Computed values

When amorphous Al53Si28Li11Sr8 oxide is calculated with r2SCAN+rVV10 (remark: a learned potential made the glass), the volumetric mass density is 2.851 g/cm3, the Young modulus is 89.1 GPa, the average cation coordination number is 4.41, the mean bond distance is 1.872 Å and the formation energy per atom (E_form) is -3.10 eV/atom. We ran r2SCAN+rVV10 on amorphous Si56B25P10Li9 oxide (remark: a learned potential made the glass) and found that its volumetric mass density is 2.198 g/cm3, its Young modulus is 53.8 GPa, its average cation coordination number is 3.75, its mean bond distance is 1.591 Å and its formation energy per atom (E_form) is -2.76 eV/atom. When a-Co53Fe27Zr14Si6 is calculated with r²SCAN (remark: a learned potential made the glass), the volumetric mass density is 7.898 g/cm3, the average coordination number is 12.5, the mean bond distance is 2.630 Å and the formation energy per atom (E_form) is -0.0638 eV/atom. We ran r2SCAN+rVV10 on melt-quenched amorphous 83.5Al2O3·16.5SiO2 (remark: a learned potential made the glass) and found that its volumetric mass density is 3.168 g/cm3, its Young modulus is 160 GPa, its average cation coordination number is 4.55, its mean bond distance is 1.798 Å and its formation energy per atom (E_form) is -3.20 eV/atom. We ran r2SCAN+rVV10 on melt-quenched amorphous 54HfO2·46SiO2 (remark: a learned potential made the glass) and found that its volumetric mass density is 5.881 g/cm3, its Young modulus is 97.5 GPa, its average cation coordination number is 5.11, its mean bond distance is 1.927 Å and its formation energy per atom (E_form) is -3.32 eV/atom. When melt-quenched amorphous Si0.68Ca0.32O1.264N0.277 is calculated with r2SCAN+rVV10 (remark: a learned potential made the glass), the volumetric mass density is 2.738 g/cm3, the Young modulus is 83.3 GPa, the average cation coordination number is 4.66, the mean bond distance is 1.981 Å and the formation energy per atom (E_form) is -2.75 eV/atom. When melt-quenched amorphous Ge8Te75S17 is calculated with r2SCAN+rVV10 (remark: a learned potential made the glass), the volumetric mass density is 5.120 g/cm3, the Young modulus is 18.0 GPa, the average coordination number is 2.34, the mean bond distance is 2.666 Å and the formation energy per atom (E_form) is 0.0394 eV/atom. When melt-quenched amorphous As17Sb23Se21.6S38.4 is calculated with a learned potential, the volumetric mass density is 4.068 g/cm3, the number density n is 34.94 atoms/nm³ and the average coordination number is 2.467. We ran r2SCAN+rVV10 on amorphous Ta78La13Al9 oxide (remark: a learned potential made the glass) and found that its volumetric mass density is 7.034 g/cm3, its Young modulus is 81.9 GPa, its average cation coordination number is 5.68, its mean bond distance is 2.039 Å and its formation energy per atom (E_form) is -3.14 eV/atom. We ran r2SCAN+rVV10 on amorphous Bi58Nb42 oxide (remark: a learned potential made the glass) and found that its volumetric mass density is 6.890 g/cm3, its Young modulus is 60.3 GPa, its average cation coordination number is 5.69, its mean bond distance is 2.177 Å and its formation energy per atom (E_form) is -2.12 eV/atom. When melt-quenched amorphous 61.3Y2O3·38.7SrO is calculated with r2SCAN+rVV10 (remark: a learned potential made the glass), the volumetric mass density is 4.864 g/cm3, the Young modulus is 86.7 GPa, the average cation coordination number is 5.77, the mean bond distance is 2.327 Å and the formation energy per atom (E_form) is -3.62 eV/atom. We ran r²SCAN on a-Co78Si12B10 (remark: a learned potential made the glass) and found that its volumetric mass density is 8.051 g/cm3, its average coordination number is 12.3, its mean bond distance is 2.450 Å and its formation energy per atom (E_form) is -0.0189 eV/atom. We ran r2SCAN+rVV10 on melt-quenched amorphous Ga8Te19Se73 (remark: a learned potential made the glass) and found that its volumetric mass density is 4.612 g/cm3, its Young modulus is 15.1 GPa, its average coordination number is 2.27, its mean bond distance is 2.460 Å and its formation energy per atom (E_form) is -0.0406 eV/atom. We ran r²SCAN on a-Ni55Al24Ti14B7 (remark: a learned potential made the glass) and found that its volumetric mass density is 6.493 g/cm3, its average coordination number is 12.0, its mean bond distance is 2.548 Å and its formation energy per atom (E_form) is -0.396 eV/atom. When melt-quenched amorphous Ge19Te17Se59S5 is calculated with r2SCAN+rVV10 (remark: a learned potential made the glass), the volumetric mass density is 4.406 g/cm3, the Young modulus is 15.3 GPa, the average coordination number is 2.40, the mean bond distance is 2.424 Å and the formation energy per atom (E_form) is -0.0868 eV/atom. We ran r2SCAN+rVV10 on melt-quenched amorphous 84.4HfO2·11.6Y2O3·4Al2O3 (remark: a learned potential made the glass) and found that its volumetric mass density is 8.328 g/cm3, its Young modulus is 153 GPa, its average cation coordination number is 6.32, its mean bond distance is 2.135 Å and its formation energy per atom (E_form) is -3.74 eV/atom. When melt-quenched amorphous Hf0.72Si0.28O1.53N0.313 is calculated with r2SCAN+rVV10 (remark: a learned potential made the glass), the volumetric mass density is 7.730 g/cm3, the Young modulus is 132 GPa, the average cation coordination number is 5.59, the mean bond distance is 2.026 Å and the formation energy per atom (E_form) is -3.12 eV/atom. We ran r2SCAN+rVV10 on melt-quenched amorphous Ge43Te17S40 (remark: a learned potential made the glass) and found that its volumetric mass density is 4.032 g/cm3, its Young modulus is 26.4 GPa, its average coordination number is 2.84, its mean bond distance is 2.405 Å and its formation energy per atom (E_form) is -0.136 eV/atom. We ran r2SCAN+rVV10 on melt-quenched amorphous Ge36As34Te30 (remark: a learned potential made the glass) and found that its volumetric mass density is 5.224 g/cm3, its Young modulus is 30.7 GPa, its average coordination number is 3.07, its mean bond distance is 2.574 Å and its formation energy per atom (E_form) is 0.0901 eV/atom. We ran r2SCAN+rVV10 on melt-quenched amorphous 27.4Nb2O5·72.6TeO2 (remark: a learned potential made the glass) and found that its volumetric mass density is 5.055 g/cm3, its Young modulus is 56.9 GPa, its average cation coordination number is 4.80, its mean bond distance is 1.964 Å and its formation energy per atom (E_form) is -1.91 eV/atom. We ran r2SCAN+rVV10 on melt-quenched amorphous Ge11Te64S25 (remark: a learned potential made the glass) and found that its volumetric mass density is 4.863 g/cm3, its Young modulus is 18.5 GPa, its average coordination number is 2.34, its mean bond distance is 2.584 Å and its formation energy per atom (E_form) is -0.00316 eV/atom. When amorphous Zr68Ti13Al12Hf7 oxide is calculated with r2SCAN+rVV10 (remark: a learned potential made the glass), the volumetric mass density is 5.469 g/cm3, the Young modulus is 139 GPa, the average cation coordination number is 6.31, the mean bond distance is 2.085 Å and the formation energy per atom (E_form) is -3.57 eV/atom. We ran r²SCAN on a-Fe64Ta20B16 (remark: a learned potential made the glass) and found that its volumetric mass density is 10.21 g/cm3, its average coordination number is 12.2, its mean bond distance is 2.574 Å and its formation energy per atom (E_form) is 0.0340 eV/atom. We ran r²SCAN on a-Fe55Zr18Ta7B20 (remark: a learned potential made the glass) and found that its volumetric mass density is 8.013 g/cm3, its average coordination number is 11.9, its mean bond distance is 2.622 Å and its formation energy per atom (E_form) is -0.0483 eV/atom.